* Si0.5Ge0.5(100) with each Si–Ge dimer capped by OH at Si and H at Ge, alternating sides along the row, etch step (*Ge)2(*GeH)Si(OH) + H2O(g) → (*Ge)(*GeH)Si(OH)2 + *GeH (H2O breaking the Si-Ge back bond), at the Si that starts bonded to O at 1.66, Ge at 2.38, Ge at 2.39 and Ge at 2.46 Å, whose 2.39 Å bond breaks, 1.22 nm² cell: HSE06-D3(BJ)//r2SCAN+rVV10 (remark: its k-points omit Γ, so the gap may be too wide; one random arrangement of the alloy) calculated band gap of the thin slab before the reaction step, including surface states 1.89 eV, slab HOMO energy vs. vacuum before the reaction step -4.99 eV, slab LUMO energy vs. vacuum before the reaction step -3.10 eV, calculated electronic band gap of the thin slab in the transition structure, with surface states included 1.61 eV, calculated HOMO–LUMO gap of the thin slab with the reaction products adsorbed, including surface states 1.99 eV
* non-crystalline SiO2 bearing 4.1 fluorine atoms per nm², etch step (*O)SiF3 + HF(g) + NH3(g) → *OH + NH3(g) + SiF4(g) (HF breaking the last Si-O back bond, with NH3 as the proton's relay; once the site has reacted with 2 HF), at the Si that starts bonded to F at 1.56, F at 1.57, F at 1.57 and O at 1.60 Å, whose 1.60 Å bond breaks, 1.45 nm² cell: HSE06-D3(BJ)//r2SCAN+rVV10 (remark: one edge is a state of the slab's back; one patch of a glass that a learned potential made; one site of one small amorphous model; the surface is metastable, as it has a lower form) calculated band gap of the thin slab before the reaction step, including surface states 7.71 eV, slab HOMO energy vs. vacuum before the reaction step -9.67 eV, slab LUMO energy vs. vacuum before the reaction step -1.96 eV, calculated E_LUMO − E_HOMO of the reacted thin slab (surface states counted, any gas product removed) 7.60 eV, highest occupied eigenvalue of the reacted slab, referenced to the vacuum level, with no gas-phase products present -9.43 eV, vacuum-aligned lowest unoccupied level of the product slab, free of gaseous products -1.83 eV